[ωB97M(2)//PBE0-D3(BJ)] gas-phase reaction GaEt3(C2H4) → GaEt3 + C2H4 (remark: this method missed its lab check; a ligand is only loosely held): bond dissociation enthalpy at 298 K = 25.7 kJ/mol
[a collision-limit estimate on CCSD(T)//PBE0-D3(BJ)] gas-phase reaction GaMe2(NHiPr) → GaMe2 + NHiPr (remark: not checked against measurements): log10 of an upper bound on the high-pressure rate constant in s⁻¹ (200 °C) = -21.5, log10 of an upper bound on the high-pressure rate constant in s⁻¹ (300 °C) = -14.3, log10 of an upper bound on the high-pressure rate constant in s⁻¹ (400 °C) = -9.2
[r2SCAN meta-GGA] titanium monosilicide [Pnma], vacancy on the silicon sublattice (V(Si)): relaxation volume (192-site supercell) = -3.6 Å³, distance from the vacant site to the nearest Si atom = 2.25 Å
[PBEsol on rescaled r2SCAN geometries] Au [Fm-3m], free-standing 0.48 nm thick (111) film, 2 atomic layers (remark: not checked against measurements): excess energy over the bulk crystal (0 K) = 0.440 eV/atom, excess energy per nominal surface area (0 K) = 0.98 J/m²
[rev-vdW-DF2] C2H2_ads → CHC_ads + H_ads on aluminum-terminated Al3Ti(110) (remark: not checked against measurements): reaction energy (each species adsorbed separately) = 0.56 eV
[scalar-relativistic r2SCAN] two-atom system of uncharged V and Re in free space, energies in the center-of-mass system, collision at zero impact parameter, lowest state found (remark: not checked against measurements; r2SCAN's free V atom has a configuration that isn't the lowest in CCSD(T); lacks spin-orbit coupling, which matters here): distance of closest approach (at 1 eV) = 1.532 Å, distance of closest approach (at 3 eV) = 1.486 Å, distance of closest approach (at 10 eV) = 1.384 Å, distance of closest approach (at 30 eV) = 1.240 Å, distance of closest approach (at 100 eV) = 1.037 Å
[r2SCAN+rVV10] P21/c HfO2 co-doped with 6.25% Al and 3.12% Ce on the cation sublattice, charge-compensated by vacancies on 1.56% of O sites, σ = 0, single SQS configuration, Hf29Al2CeO63: effective coordination number of O = 3.3, mean bond length of O = 2.111 Å
[DFT-LDA] antipolar orthorhombic (Pbca) Hf0.5Zr0.5O2 with V on 12.5% of the cation sites and compensating vacancies on 3.12% of the cation sites, stress-free, one quasi-random Zr14Hf13V4O64 cell (remark: not checked against measurements): energy relative to the polar Pca21 phase = 12.5 meV per formula unit
[ωB97M-V/SMD//B3LYP-D4] second transition state in the aqueous cleavage of the Si-O bond of Si(OH)3-OAl(OH)3⁻ (a cluster model of a silicate of Al) by OH⁻, 3 further explicit waters, etchant at 1 mol/L, associative path; at this point: H transfer (remark: continuum solvation is poor at so high a charge): Si-O Wiberg bond order (bond to the leaving group) = 0.44, intrinsic atomic orbital charge on the central Si = 1.85 e, intrinsic atomic orbital charge on the leaving O = -0.96 e
[rev-vdW-DF2 on r2SCAN+rVV10 geometries] amorphous Si40O40N18C10H14 cell representing SiOCN with 11 at.% H, reaction Si-O + H2O → Si-OH + H-O of one molecule with one Si-O bond, for cleavage of one typical 1.66 Å bond between the Si under attack (bound to 2 O, 1 N, 1 C) and the departing O (bound to 2 Si, bond angle 120°) (remark: not checked against measurements; the glass is a bond-switching model): energy of the molecule beside the bond before it reacts (relative to the free gas and the empty glass) = -0.38 eV
[r2SCAN ΔSCF on r2SCAN+rVV10 geometries] a-SiO2 functionalized with OH at 4.1 groups/nm², O atom (in CH3O3S; bonded to S, and to Si of the surface) of the adsorbed product of the step OH* + MeSO3H → O3SMe* + H2O, adsorbed at a surface density of 0.69 × 10¹⁴ per cm² (remark: not checked against measurements; one small patch, and a learned potential made the glass; the surface is metastable, as it has a lower form; the product may have lower forms): core-level O 1s binding-energy shift (relative to O bonded to S in gaseous MeSO3H) = 1.05 eV, initial-state part of the O 1s shift (relative to O bonded to S in gaseous MeSO3H) = 2.08 eV, final-state (screening) part of the O 1s shift (relative to O bonded to S in gaseous MeSO3H) = -1.03 eV
[r2SCAN-D4//ωB97X-D3(BJ)] dissociative electron attachment to gas-phase SnHF yielding F⁻ and SnH (remark: not checked against measurements): thermochemical threshold energy at 0 K = 1.66 eV
[PBEsol on r2SCAN+rVV10 geometries] unsupported (-111) nanosheet comprising 5 cationic layers of m-HfO2 (P21/c), H2O coverage of 2 per 44 Å² on each side (remark: not checked against measurements; sensitive to the arrangement of H): magnitude of the difference between its faces' vacuum levels = 0.00 eV
[ωB97M-V//ωB97X-D3(BJ)] gas-phase dissociation Cu(NH2)(acac)⁺ → Cu(NH2)⁺ + acac, acac: acetylacetonato (remark: not checked against measurements; a ground state's spin is unsure; spin-contaminated): dissociation energy at 0 K = 3.09 eV
[r2SCAN-D4//ωB97X-D3(BJ)] oxidative addition reaction [Rh(acac)] + H2 → [RhH2(acac)] in the gas phase, acac: acetylacetonate (remark: the same calculation in ωB97M-V missed its lab check on transition metals' reaction enthalpies; a ground state's spin is unsure; a species has a lower, rearranged form): reaction enthalpy at 298 K = -110.4 kJ/mol
[PBE0-D3(BJ)/SMD//B3LYP-D4 with no outer waters] the aqueous conversion of [TiO(C2H3O2)(OH)2(H2O)2]⁻ (distorted octahedral, singlet, ligand bound by 1 carboxyl O) to [Ti(C2H3O2)(OH)4]⁻ (trigonal bipyramidal, singlet, ligand bound by 1 carboxyl O), balanced by liquid water; ligand, in any protonation state: acetate (remark: not checked against measurements): standard Gibbs energy change at 25 °C = -20.5 kJ/mol
[LAK on r2SCAN geometries] amorphous In-Ga oxide (In:Ga = 1:5), In atom (bonded to 5 O; to 6 O without the defect; 3.24 Å from the defect) at interstitial H (charge +1; as a hydroxyl; nearest metals Ga at 2.3 Å, Ga at 2.4 Å, Ga at 2.5 Å, In at 3.1 Å and In at 3.2 Å) (remark: such values missed their lab check, which had only other elements; a learned potential made the glass): quadrupole coupling C_Q of ¹¹⁵In = 324 MHz
[r2SCAN meta-GGA] NbRuB [Pmma], crystal structure from r²SCAN, cell edges b, c, a in order of increasing length: mean Fermi velocity = 3.35 ×10⁵ m/s
[r2SCAN meta-GGA] the asymmetric 35.4° grain boundary (1 -4 1)/(-11 -4 5) (Σ27) in CsCl-type NiAl (remark: not checked against measurements): grain boundary energy = 1.37 J/m²
[r2SCAN+rVV10] polar orthorhombic (Pca21) HfO2 with Zr on 25% of the cation sites, σ = 0, single SQS configuration, Hf24Zr8O64: calculated band gap (counting any defect levels) = 4.67 eV
[PBE0-D3(BJ)/SMD//B3LYP-D4] aqueous-phase Ge–O bond cleavage by H2O in the Ge(OH)3-OSiH3 model cluster for the oxide of SiGe, microsolvated by 3 additional waters, in pure water, associative channel (remark: this method missed its lab check): Gibbs energy barrier at 25 °C (largest rise from the reactants or any minimum reached first) = 46.9 kJ/mol, log10 of the Eyring rate per bond in s⁻¹ (25 °C, in pure water) = 4.6
[LAK with a full core hole on r2SCAN geometries] amorphous InGaZnO4 (a-InGaZnO4), O atom (neighbours Zn at 1.87 Å (which has 4 O), Zn at 1.87 Å (3 O), In at 2.05 Å (5 O); 2.54 Å from the defect) at an O vacancy (charge +2; the missing O was bonded to 1 In, 1 Ga and 1 Zn; nearest metals In at 2.1 Å, Zn at 2.2 Å, Ga at 2.4 Å, Zn at 2.9 Å and Zn at 3.0 Å), broadened by 1 eV, energy scale aligned to the experimental peak of ZnO (remark: not checked against measurements; a learned potential made the glass): peak cross-section of the O K-edge absorption (1st of 2 peaks) = 0.92 Mb, peak cross-section of the O K-edge absorption (2nd of 2 peaks) = 0.51 Mb
[binary-encounter-Bethe (BEB) theory on Hartree-Fock orbitals with an ωB97M-V threshold] gaseous SiH(OEt), name: ethoxohydridosilicon (remark: not checked against measurements): peak total electron-impact ionization cross section = 10.4 Å², electron energy at the peak of the ionization cross section = 72 eV
[r2SCAN+rVV10] SiF4 on clean CoSi2(111) with a Si-Co-Si trilayer termination, intact molecule, surface coverage 0.91 nm^-2 (remark: at best metastable, as a reacted form is lower in r2SCAN+rVV10): deformation energy of the surface = 0.00 eV, deformation energy of the adsorbate = 0.00 eV, interaction energy of the deformed adsorbate and surface = -0.25 eV, nonlocal dispersion term of the adsorption energy = -0.17 eV, zero-point energy change on adsorption = 0.01 eV, highest harmonic wavenumber of the adsorbate = 1021 cm-1
[transition-state theory on HSE06-D3(BJ)//r2SCAN+rVV10] β-Si3N4(0001) with 6.0 OH and 6.0 NH per nm², MoO2Cl2 adsorbed on a full inhibitor layer of bis(dimethylamino)dimethylsilane (bound by SiMe2(NMe2)2 + H* → SiC4H12N* + C2H7N; 2.0 per nm²), less one molecule per cell,, 1.50 nm² cell (remark: not checked against measurements; the slab has a lower form; with estimated vibrations): Arrhenius activation energy of molecular desorption (400 °C) = 1.03 eV, log10 of the rate constant of molecular desorption in s⁻¹ (250 °C) = 7.1, log10 of the rate constant of molecular desorption in s⁻¹ (400 °C) = 9.4, log10 of the rate constant of molecular desorption in s⁻¹ (550 °C) = 10.8
[PW6B95-D3(BJ)//ωB97X-D3(BJ)] product complex of the gas-phase ligand exchange Rh(CH2CHCH2)(CO)2 + SiH3N(CH3)2 → Rh(N(CH3)2)(CO)2 + SiH3CH2CHCH2, S = 0 (remark: not checked against measurements): enthalpy at 298 K relative to the separated reactants = 92.1 kJ/mol
[RPBE//rev-vdW-DF2] decomposition of adsorbed CH2C to adsorbed CH2 and adsorbed atomic carbon on N/Ti-terminated TiN(100) (remark: the surface itself rearranges; only an estimate, as no saddle converged; the top lies below the separated reactants or products): activation barrier from the adsorbed reactant = 1.62 eV
[a collision-limit estimate on r2SCAN-D4//PBE0-D3(BJ)] gas-phase reaction AlEt3(PH3) → AlEt3 + PH3 (remark: not checked against measurements; at the collision or kT/h limit): log10 of an upper bound on the high-pressure rate constant in s⁻¹ (400 °C) = 13.1
[r2SCAN + spin-orbit coupling + Boltzmann transport with a constant mean free path] Y3Ni4B4C3 [I4/mmm], structure optimized with r2SCAN (remark: the same calculation in r2SCAN missed its lab check): ordinary weak-field Hall coefficient at 295 K (negative if electron-like) (field along a) = -6.31 ×10⁻¹⁰ m³/C, ordinary weak-field Hall coefficient at 295 K (negative if electron-like) (field along c) = -6.82 ×10⁻¹⁰ m³/C, ordinary weak-field Hall coefficient at 295 K (negative if electron-like) (averaged over directions) = -6.48 ×10⁻¹⁰ m³/C
[r2SCAN+rVV10] H/Si(110) (1 ML, one H on each top Si), O atom (in C5H9O2; bonded to H and C; donating an H bond to O) of reacted acetylacetone (enol) (turned into C5H9O2 (with H from the slab, on Si)), adsorbed at a surface density of 0.80 × 10¹⁴ per cm² (remark: other products may be lower): bond length O-H = 0.97 Å, bond length O-C = 1.36 Å, hydrogen-bond length from H to its acceptor (donated to O) = 2.02 Å, height above the adsorbate-free surface's top heavy atom = 3.0 Å
[DFT (PBEsol)] C54 titanium disilicide [Fddd], vacancy-phosphorus pair (V(Si)–P(Si)), in the most stable geometry along its diffusion pathway (remark: a rival form or path lies close; not checked against measurements): lowest principal value of the elastic dipole (positive if it expands the crystal) = -4.3 eV, middle principal value of the elastic dipole (positive if it expands the crystal) = -3.0 eV, highest principal value of the elastic dipole (positive if it expands the crystal) = -1.7 eV
[RPBE//rev-vdW-DF2] PtI2 adsorbed on Si-terminated PtSi(011) (axes b < a < c) (remark: the same calculation in rev-vdW-DF2 missed its lab check on binding energies): harmonic free energy of adsorption at 10 Pa (200 °C) = -1.94 eV, harmonic free energy of adsorption at 10 Pa (300 °C) = -1.67 eV, harmonic free energy of adsorption at 10 Pa (400 °C) = -1.41 eV